We ran harmonic transition-state theory on rev-vdW-DF2 on TiCl2* → TiCl* + Cl* on Si-terminated TiSi(210) (b < c < a) (remark: this method missed its lab check on barriers) and found that its log10 k_fwd (s⁻¹) at 200 °C is 1.1, its log10 k_fwd (s⁻¹) at 300 °C is 3.2, its log10 k_fwd (s⁻¹) at 400 °C is 4.7 and its log10 of the backward rate constant in site⁻¹ s⁻¹ at 300 °C and unit coverages is 12.5.